| compound | method | remark | result |
|---|---|---|---|
| amorphous Zr56Ba44 oxide | r²SCAN+rVV10 | a learned potential made the glass; this method failed its lab check; its conductivities tend to be low | Allen-Feldman thermal conductivity (600 K) 0.688 W/(m K) |
| glassy Ge–Sb–Se (29 at.% Ge, 18 at.% Sb and 53 at.% Se) | r²SCAN+rVV10 | a learned potential made the glass; this method failed its lab check; its conductivities tend to be low | Allen-Feldman thermal conductivity (600 K) 0.165 W/(m K) |
| glassy Hf-doped ZrO₂ (9 cation % Hf) | r²SCAN+rVV10 | a learned potential made the glass; this method failed its lab check; its conductivities tend to be low | Allen-Feldman thermal conductivity (100 K) 0.494 W/(m K); Allen-Feldman thermal conductivity (150 K) 0.715 W/(m K); Allen-Feldman thermal conductivity (200 K) 0.872 W/(m K); Allen-Feldman thermal conductivity (250 K) 0.981 W/(m K); Allen-Feldman thermal conductivity (400 K) 1.15 W/(m K); Allen-Feldman thermal conductivity (500 K) 1.20 W/(m K) |
| amorphous In67Sn33 oxide | r²SCAN+rVV10 | a learned potential made the glass; this method failed its lab check; its conductivities tend to be low | Allen-Feldman thermal conductivity (600 K) 0.905 W/(m K) |
| glassy silicon-carbon (34 at.% Si and 66 at.% C, mass density 2.610 g cm⁻³) | r²SCAN+rVV10 | a learned potential made the glass; this method failed its lab check; its conductivities tend to be low | Allen-Feldman thermal conductivity (600 K) 1.36 W/(m K) |
| glassy Ta₀.₇₃Ti₀.₂₇Ox | r²SCAN+rVV10 | a learned potential made the glass; this method failed its lab check; its conductivities tend to be low | Allen-Feldman thermal conductivity (600 K) 0.910 W/(m K) |
| glassy In₀.₇Hf₀.₃Ox | r²SCAN+rVV10 | a learned potential made the glass; this method failed its lab check; its conductivities tend to be low | Allen-Feldman thermal conductivity (600 K) 0.909 W/(m K) |
| glassy La₀.₃₈Nb₀.₃₄Hf₀.₂₈Ox | r²SCAN+rVV10 | a learned potential made the glass; this method failed its lab check; its conductivities tend to be low | Allen-Feldman thermal conductivity (100 K) 0.386 W/(m K); Allen-Feldman thermal conductivity (150 K) 0.518 W/(m K); Allen-Feldman thermal conductivity (200 K) 0.616 W/(m K); Allen-Feldman thermal conductivity (250 K) 0.685 W/(m K); Allen-Feldman thermal conductivity (400 K) 0.797 W/(m K); Allen-Feldman thermal conductivity (500 K) 0.832 W/(m K) |
| glassy Sn₀.₄₄In₀.₂₁Ga₀.₁₈Al₀.₁₇Ox | r²SCAN+rVV10 | a learned potential made the glass; this method failed its lab check; its conductivities tend to be low | Allen-Feldman thermal conductivity (600 K) 0.912 W/(m K) |
| amorphous Si81Zr19 oxide | r²SCAN+rVV10 | a learned potential made the glass; this method failed its lab check; its conductivities tend to be low | Allen-Feldman thermal conductivity (600 K) 0.960 W/(m K) |
| glassy Bi₀.₆₄Ba₀.₃₆Ox | r²SCAN+rVV10 | a learned potential made the glass; this method failed its lab check; its conductivities tend to be low | Allen-Feldman thermal conductivity (100 K) 0.259 W/(m K); Allen-Feldman thermal conductivity (150 K) 0.320 W/(m K); Allen-Feldman thermal conductivity (200 K) 0.361 W/(m K); Allen-Feldman thermal conductivity (250 K) 0.388 W/(m K); Allen-Feldman thermal conductivity (400 K) 0.429 W/(m K); Allen-Feldman thermal conductivity (500 K) 0.440 W/(m K) |
| glassy tin gallium indium oxide (Sn₀.₅₆Ga₀.₂₃In₀.₂₁O₁.₇₈) | r²SCAN+rVV10 | a learned potential made the glass; this method failed its lab check; its conductivities tend to be low | Allen-Feldman thermal conductivity (600 K) 0.894 W/(m K) |
| glassy Hf₀.₇₄Y₀.₁₅Ti₀.₁₁Ox | r²SCAN+rVV10 | a learned potential made the glass; this method failed its lab check; its conductivities tend to be low | Allen-Feldman thermal conductivity (100 K) 0.413 W/(m K); Allen-Feldman thermal conductivity (150 K) 0.578 W/(m K); Allen-Feldman thermal conductivity (200 K) 0.703 W/(m K); Allen-Feldman thermal conductivity (250 K) 0.795 W/(m K); Allen-Feldman thermal conductivity (400 K) 0.942 W/(m K); Allen-Feldman thermal conductivity (500 K) 0.987 W/(m K) |
| glassy silicon-boron-carbon-nitrogen (11 at.% Si, 26 at.% B, 54 at.% C and 9 at.% N, mass density 2.165 g cm⁻³) | r²SCAN+rVV10 | a learned potential made the glass; this method failed its lab check; its conductivities tend to be low | Allen-Feldman thermal conductivity (600 K) 1.79 W/(m K) |
| glassy Hf-La-O-N (cation ratio Hf:La = 70:30, N/(N+O) = 0.5) | r²SCAN+rVV10 | a learned potential made the glass; this method failed its lab check; its conductivities tend to be low | Allen-Feldman thermal conductivity (600 K) 0.871 W/(m K) |
| amorphous Sb50S25Se25 | r²SCAN+rVV10 | a learned potential made the glass; this method failed its lab check; its conductivities tend to be low | Allen-Feldman thermal conductivity (600 K) 0.168 W/(m K) |
| glassy AlHfOx (Al:Hf = 82:18) | r²SCAN+rVV10 | a learned potential made the glass; this method failed its lab check; its conductivities tend to be low | Allen-Feldman thermal conductivity (600 K) 1.49 W/(m K) |
| glassy Hf₀.₄₄Si₀.₃₅Al₀.₂₁Ox | r²SCAN+rVV10 | a learned potential made the glass; this method failed its lab check; its conductivities tend to be low | Allen-Feldman thermal conductivity (100 K) 0.331 W/(m K); Allen-Feldman thermal conductivity (150 K) 0.462 W/(m K); Allen-Feldman thermal conductivity (200 K) 0.562 W/(m K); Allen-Feldman thermal conductivity (250 K) 0.638 W/(m K); Allen-Feldman thermal conductivity (400 K) 0.771 W/(m K); Allen-Feldman thermal conductivity (500 K) 0.817 W/(m K) |
| glassy Ge–As–Se (40 at.% Ge, 22 at.% As and 38 at.% Se) | r²SCAN+rVV10 | a learned potential made the glass; this method failed its lab check; its conductivities tend to be low | Allen-Feldman thermal conductivity (600 K) 0.204 W/(m K) |
| glassy Ge–Sb–Se (22 at.% Ge, 22 at.% Sb and 56 at.% Se) | r²SCAN+rVV10 | a learned potential made the glass; this method failed its lab check; its conductivities tend to be low | Allen-Feldman thermal conductivity (100 K) 0.146 W/(m K); Allen-Feldman thermal conductivity (150 K) 0.155 W/(m K); Allen-Feldman thermal conductivity (200 K) 0.159 W/(m K); Allen-Feldman thermal conductivity (250 K) 0.160 W/(m K); Allen-Feldman thermal conductivity (400 K) 0.163 W/(m K); Allen-Feldman thermal conductivity (500 K) 0.163 W/(m K) |
| glassy Ge–Te–S (47 at.% Ge, 23 at.% Te and 30 at.% S) | r²SCAN+rVV10 | a learned potential made the glass; this method failed its lab check; its conductivities tend to be low | Allen-Feldman thermal conductivity (600 K) 0.192 W/(m K) |
| amorphous Sn50Ge30W20 oxide | r²SCAN+rVV10 | a learned potential made the glass; this method failed its lab check; its conductivities tend to be low | Allen-Feldman thermal conductivity (600 K) 0.626 W/(m K) |
| amorphous Si93Sr7 oxynitride with 67% N | r²SCAN+rVV10 | a learned potential made the glass; this method failed its lab check; its conductivities tend to be low | Allen-Feldman thermal conductivity (600 K) 1.45 W/(m K) |
| glassy Si–N–O (52 at.% Si, 38 at.% N and 10 at.% O, mass density 2.454 g cm⁻³) | r²SCAN+rVV10 | a learned potential made the glass; this method failed its lab check; its conductivities tend to be low | Allen-Feldman thermal conductivity (600 K) 1.06 W/(m K) |
| glassy lanthanum-scandium-oxygen (20 at.% La, 20 at.% Sc and 60 at.% O) | r²SCAN+rVV10 | a learned potential made the glass; this method failed its lab check; its conductivities tend to be low | Allen-Feldman thermal conductivity (600 K) 0.955 W/(m K) |
| amorphous Al51Y28Si21 oxide | r²SCAN+rVV10 | a learned potential made the glass; this method failed its lab check; its conductivities tend to be low | Allen-Feldman thermal conductivity (100 K) 0.440 W/(m K); Allen-Feldman thermal conductivity (150 K) 0.633 W/(m K); Allen-Feldman thermal conductivity (200 K) 0.774 W/(m K); Allen-Feldman thermal conductivity (250 K) 0.875 W/(m K); Allen-Feldman thermal conductivity (400 K) 1.05 W/(m K); Allen-Feldman thermal conductivity (500 K) 1.10 W/(m K) |
| glassy Si₀.₅₇Al₀.₄₃Ox | r²SCAN+rVV10 | a learned potential made the glass; this method failed its lab check; its conductivities tend to be low | Allen-Feldman thermal conductivity (100 K) 0.460 W/(m K); Allen-Feldman thermal conductivity (150 K) 0.660 W/(m K); Allen-Feldman thermal conductivity (200 K) 0.803 W/(m K); Allen-Feldman thermal conductivity (250 K) 0.907 W/(m K); Allen-Feldman thermal conductivity (400 K) 1.09 W/(m K); Allen-Feldman thermal conductivity (500 K) 1.15 W/(m K) |
| amorphous B45Si39H16 at 1.946 g/cm³ | r²SCAN+rVV10 | a learned potential made the glass; this method failed its lab check; its conductivities tend to be low | Allen-Feldman thermal conductivity (100 K) 0.299 W/(m K); Allen-Feldman thermal conductivity (150 K) 0.404 W/(m K); Allen-Feldman thermal conductivity (200 K) 0.466 W/(m K); Allen-Feldman thermal conductivity (250 K) 0.505 W/(m K); Allen-Feldman thermal conductivity (400 K) 0.560 W/(m K); Allen-Feldman thermal conductivity (500 K) 0.575 W/(m K) |
| glassy Al₀.₆₈Hf₀.₂Nb₀.₁₂Ox | r²SCAN+rVV10 | a learned potential made the glass; this method failed its lab check; its conductivities tend to be low | Allen-Feldman thermal conductivity (600 K) 1.37 W/(m K) |
| glassy Zr₀.₇₂Si₀.₂₁Al₀.₀₇Ox | r²SCAN+rVV10 | a learned potential made the glass; this method failed its lab check; its conductivities tend to be low | Allen-Feldman thermal conductivity (600 K) 1.13 W/(m K) |
| amorphous Hf35La25Y25Ti15 oxide | r²SCAN+rVV10 | a learned potential made the glass; this method failed its lab check; its conductivities tend to be low | Allen-Feldman thermal conductivity (600 K) 0.935 W/(m K) |
| glassy Al₀.₆₉Ti₀.₃₁Ox | r²SCAN+rVV10 | a learned potential made the glass; this method failed its lab check; its conductivities tend to be low | Allen-Feldman thermal conductivity (600 K) 1.74 W/(m K) |